First-principles data

Cu5Au6Sb in P2/m; r2SCAN meta-GGA; spectral reflectance R(λ) at 450 nm 55 %; spectral reflectance R(λ) at 550 nm 65 %; spectral reflectance R(λ) at 633 nm 71 %; spectral reflectance R(λ) at 650 nm 72 %